Calculated properties

Q: What does r2SCAN+rVV10 give for PtTe (R-3m)?
A: The bulk modulus is 68 GPa.

Task: estimate the r2SCAN+D4 result for HfSiTe (I4/mmm).
Answer: bulk modulus 49 GPa

Q: What does r2SCAN give for CaNiO3 (P6322)?
A: The shear modulus is 58 GPa and the Young's modulus is 151 GPa.

Task: estimate the r2SCAN+rVV10 result for the (010) surface of PdVTe2 (Pmna).
Answer: surface energy 0.21 J/m2

Q: What does r2SCAN+rVV10 give for B<sub>9</sub>C<sub>2</sub>N<sub>9</sub> (Pm)?
A: The net moment is 0.00 μB/atom.

Task: estimate the r2SCAN result for MoSn<sub>15</sub>Ge<sub>16</sub>Si<sub>31</sub>N (P1).
Answer: calculated band gap 0.00 eV

Task: estimate the HSE06 result for TbBiCu2O2S2 (P4mm) (remark: 4f moments left out).
Answer: net moment 0.00 μB/atom

Q: What does r2SCAN+rVV10 give for PdSc<sub>2</sub>Te<sub>2</sub> (P-3m1)?
A: The volume is 27.5 Å³/atom.

Q: What does r2SCAN give for CaMgC<sub>3</sub> (P2<sub>1</sub>/m)?
A: The electronic permittivity by r2SCAN is 6.97.

Task: estimate the r2SCAN result for HfCoSi (Pnma).
Answer: shear modulus 106 GPa and Young's modulus 266 GPa

Q: What does r2SCAN give for Hf<sub>2</sub>Ti<sub>6</sub>N<sub>8</sub>Te (P-4m2)?
A: The density is 7.52 g/cm³, the energy above competing phases is 78 meV/atom, the cohesive energy is 6.57 eV/atom and the states at Fermi level is 0.37 per eV per atom.

Q: What does PBEsol give for Hf<sub>2</sub>TaSi<sub>2</sub> (P4/mbm)?
A: The shear modulus is 120 GPa and the Young's modulus is 294 GPa.